DFT results

- ordered Mg0.125Zn0.875O (space group P3m1, no. 156), fluorine at the oxygen position (site 7 of 8), substituted fraction x = 1/24: PW91 (remark: doubtful) calculated widest gap in the density of states around E_F 0.762 eV
- BeTiB(11-20) slab (space group P-6m2, no. 187), 9.8 Å thick: DFT-PBEsol calculated energy band gap 0.00 eV
- cubic barium chloride(110) slab, 15.5 Å thick: DFT-PBEsol electron affinity (EA) 1.42 eV
- bismuth oxytelluride(101) slab (space group I4/mmm, no. 139), 11.4 Å thick: DFT (r2SCAN) average nearest-neighbor distance ⟨d_NN⟩ 2.395 angstrom, height difference between the highest and lowest nuclei in the film 9.772 angstrom, closest atom–atom distance 2.154 angstrom